| compound | symmetry | method | result |
|---|---|---|---|
| A15 Nb3Ge | Pm-3n, cubic | BEEF-vdW | formation energy -0.27 eV/atom |
| Ir3Pt5P3 | R3m, rhombohedral | r2SCAN | net magnetic moment 0.00 μB/atom |